DFT results

At the r²SCAN level, Ca2RuH6 (Fm-3m) shows a ΔE for H2 release of 2.14 eV per molecule and a first-stage gravimetric H2 release capacity of 3.23 %.

Experimentally, K2Sn2O3 (R-3m) has a density of 3.98 g/cm³ (rhombohedral). At the PBE level, rhombohedral K2Sn2O3 (R-3m) shows a mass density of 3.84 g/cm^3, a formation energy with respect to competing phases of 8 meV per atom and a cohesive energy of the solid of 3.92 eV per atom.

At the r²SCAN level, K2P3 (potassium phosphide) (Fmmm, orthorhombic) shows an atomic volume of 28.7 Å3/atom.

According to r²SCAN, Cs3CuC4 (R-3m) has a mass density of 3.49 g/cm^3, a formation energy with respect to competing phases of 252 meV per atom and a cohesive energy of the solid of 4.34 eV per atom.

At the HSE06 level, KBS2O8 (P1, triclinic) shows a calculated energy band gap of 7.50 eV.

According to HSE06, Al3MoO6 (R-3) has a calculated energy band gap of 3.22 eV.

At the r²SCAN+rVV10 level, In2GeTe4 (R-3m) shows a mass density of 6.41 g/cm^3, a formation energy with respect to competing phases of 53 meV per atom, a cohesive energy of the solid of 3.04 eV per atom and a DOS at E_F of 0.19 per eV per atom.

According to PBE0, MgHfO3 (magnesium hafnate) (R32, rhombohedral) has a calculated smallest valence-to-conduction band separation at the same k-point of 7.15 eV, a mass density of 7.25 g/cm^3 and a formation energy with respect to competing phases of 66 meV per atom.